compound  space group  method  result
AuBiBr6  P-1  r2SCAN+rVV10  density of states effective mass for electrons 3.7 m0; N_c at 300 K 1.8e+20 cm⁻³; energy difference between the first and second conduction bands 0.08 eV; hole effective mass m_h* 4.0 m0; DOS effective mass m*_DOS (holes) 4.5 m0; valence band effective density of states N_v at 300 K 2.4e+20 cm⁻³
C6H2N10O10  P21/c  r2SCAN+rVV10  C 2p orbital occupancy per atom 2.5; DOS-weighted average of E − E_VBM over occupied C 2p states -6.16 eV; H 1s orbital occupancy per atom 0.6; DOS-weighted average of E − E_VBM over occupied H 1s states -6.39 eV; O 2p orbital occupancy per atom 4.2; DOS-weighted average of E − E_VBM over occupied O 2p states -3.55 eV
Au3Mg4As  R-3m  r2SCAN  Au 5d orbital occupancy per atom 9.8; E_F-referenced center of mass of the occupied Au 5d partial DOS -5.09 eV; As 4s orbital occupancy per atom 1.9; E_F-referenced center of mass of the occupied As 4s partial DOS -11.28 eV; As 4p orbital occupancy per atom 4.6; E_F-referenced center of mass of the occupied As 4p partial DOS -3.45 eV
Rb5N2I4  P2/m  r2SCAN+rVV10  volume per atom 38 Å³/atom
AlRh2TiLa  I-4m2  r2SCAN  volume-normalised absorption cross-section of a small spherical particle in water over 400–700 nm 12 μm²/μm³; volume-normalised absorption cross-section of a small spherical particle in water over 700–1350 nm 5.8 μm²/μm³
Al2Ag3Mg3  Immm  r2SCAN  Drude plasma frequency 7.11 eV; rms Fermi velocity ⟨v_F²⟩^(1/2) 11.1 ×10⁵ m/s; product of electrical resistivity ρ and carrier mean free path λ 11.3 ×10⁻¹⁶ Ω m²; lowest Drude plasma frequency 6.75 eV; highest plasma frequency ω_p in any direction 7.66 eV; resistivity × MFP along the best axis 9.98 ×10⁻¹⁶ Ω m²
Mg3La13  Amm2  r2SCAN  La 5d orbital occupancy per atom 2.4; E_F-referenced center of mass of the occupied La 5d partial DOS -0.92 eV; La 4f orbital occupancy per atom 0.1; E_F-referenced center of mass of the occupied La 4f partial DOS -0.57 eV
MnNa4O4  P-1  r2SCAN+U  volume per atom 13 Å³/atom
SnSr2BaO5  Immm  r2SCAN  bulk-to-shear modulus ratio 2.01; longitudinal sound velocity 5.57 km s⁻¹; S-wave velocity V_S 3.05 km s⁻¹; mean sound speed 3.40 km s⁻¹; Debye temperature 400 K; minimum lattice contribution to the thermal conductivity 1.0 W/m-K
InBF4  Pnma  HSE06  theoretical energy gap 5.4 eV
Al2Rh2La  P4/nmm  r2SCAN  imaginary part of the dielectric constant due to interband transitions at 0.5 eV 56; imaginary part of the dielectric constant due to interband transitions at 0.75 eV 51; imaginary part of the dielectric constant due to interband transitions at 1 eV 40; imaginary part of the dielectric constant due to interband transitions at 1.25 eV 30; imaginary part of the dielectric constant due to interband transitions at 1.5 eV 25; imaginary part of the dielectric constant due to interband transitions at 2 eV 19
C6H5Cl2NaO4S  P21/c  r2SCAN+rVV10  theoretical direct band gap 3.99 eV